Simulation summary

- Zr₅Pb₃Se in P6₃/mcm, No. 193, phosphorus dopant on a selenium site, 1 in 4: hybrid DFT (HSE06) substitution energy -0.40 eV
- V5RuFe4 in P4/mmm: MACE-MPA-0 (machine-learned potential) formation energy -0.14 eV/atom
- D019 Ni₃In, copper dopant on a nickel site, 1 in 18: DFT (r2SCAN) density of states within about 0.4 eV of the Fermi level 0.822 states/eV per atom, spin polarisation near the Fermi level -35.74 %, largest spin moment on one atom 0.370 μB
- Pd₂Au₄In₃, (001) surface slab, about 8 Å thick (on the ordered crystal's own axes), with Ag for the outermost In: WC density of states within about 0.2 eV of the Fermi level 0.361 states/eV per atom
- ZrNbN in P4/nmm, No. 129, (100) slab, 8.2 Å film: r2SCAN+rVV10 work function 3.30 eV
- FeCo8Ni3 in P-31m, neutral Ni-on-Co antisite (next to 8 Co, 1 Fe and 3 Ni), 36-atom cell, from the pure elements: DFT (r2SCAN) formation energy 0.07 eV
- 2H-NbS₂, gadolinium dopant on a niobium site, 1 in 8: PET-OMat-S (machine-learned potential) (remark: doubtful: it includes the strain energy of another functional's geometry) substitution energy 0.31 eV
- CdSnBi₂ in I-42d, No. 122, (110) slab, 9.5 Å film: DFT-PBEsol surface energy 0.35 J/m2